Computed values

| compound | method | remark | modulus of elasticity [GPa] | mean coordination number ⟨r⟩ | mean bond length [angstrom] | formation energy [eV/atom] | hydrostatic pressure [GPa] |
|---|---|---|---|---|---|---|---|
| Si68N14H18 glass (at.%, 2.015 g/cm3) | r2SCAN+rVV10 | a learned potential made the glass | 85.899 | 3.791 | 2.214 | -0.033 | -2.652 |
| Si57H43 glass (at.%, 2.102 g/cm3) | r2SCAN+rVV10 | a learned potential made the glass | 78.287 | 4.006 | 2.314 | 0.211 | 6.118 |